{"formula": "In₂NAs", "sg": "P3m1, #156", "case": "(11-20) slab, 5.8 Å thick film", "xc": "DFT-PBEsol", "γ_surf [J m⁻²]": 0.48}
{"formula": "alpha-Al", "case": "(111) slab, 11.6 Å thick film", "xc": "SevenNet-0 (machine-learned potential)", "γ_surf [J m⁻²]": 0.59, "expt.": "Al (Fm-3m): mean surface energy = 1.08 J/m² (polycrystal)"}
{"formula": "In2TeSe", "sg": "Cm", "case": "sheet, 2 layers", "xc": "DFT (LDA)", "remark": "doubtful", "conduction band minimum below the vacuum level [eV]": 4.40}
{"formula": "WSSe", "case": "bromine at the selenium position (Br_Se) in a sheet, site fraction 1/12", "xc": "DFT-PBEsol", "remark": "doubtful", "workfunction [eV]": 4.16}
{"formula": "Mo", "sg": "Im-3m", "case": "(001) surface, 9.5 Å film", "xc": "rSCAN", "remark": "doubtful: it includes the strain energy of another functional's geometry", "γ_surf [J m⁻²]": 3.32, "expt.": "Mo (Im-3m): mean surface energy = 1.96 J/m² (at melting point)"}
{"formula": "InSc₃YN₅", "sg": "I4mm, #107", "xc": "DFT-PBEsol", "remark": "without LO-TO splitting", "top zone-centre optical mode [1/cm]": 642}
{"formula": "ordered In₀.₅Ga₀.₂₅Al₀.₂₅N", "sg": "Pm, #6", "case": "neutral gallium vacancy (V_Ga), 32-atom supercell, elemental reference states", "xc": "r2SCAN+D4", "remark": "doubtful: it includes the strain energy of another functional's geometry", "formation energy E_f [eV]": 7.55}
{"formula": "IrNiGe", "sg": "P4/nmm, #129", "case": "(001) slab, 12.2 Å thick film", "xc": "DFT-PBEsol", "mean NN distance [angstrom]": 2.437, "distance between the top and bottom atomic planes of the slab [angstrom]": 9.841, "minimum distance between any two atoms [angstrom]": 2.381}
{"formula": "ordered Hf₀.₂₅Ti₀.₂₅Zr₀.₅O₂", "sg": "C222, #21", "xc": "DFT-PBE", "calculated VBM–CBM gap [eV]": 2.95}
{"formula": "ordered SnSi₁.₅Ge₀.₅C₂", "sg": "Cm, #8", "case": "neutral carbon vacancy (V_C) (site 2 of 4), 30-atom supercell, elemental reference states", "xc": "PET-OMat-S (machine-learned potential)", "formation energy E_f [eV]": 1.00}
{"formula": "ordered In₀.₂₅Ga₀.₅Al₀.₂₅Sb₀.₇₅As₀.₂₅", "sg": "Cm, #8", "xc": "DFT (LDA)", "calculated VBM–CBM gap [eV]": 0.00}
{"formula": "ordered Ga₀.₅Al₀.₅P", "sg": "Pmc2₁, #26", "case": "germanium at the phosphorus position (Ge_P) (site 1 of 2), site fraction 1/16", "xc": "DFT (r2SCAN)", "substitution energy [eV]": 2.37}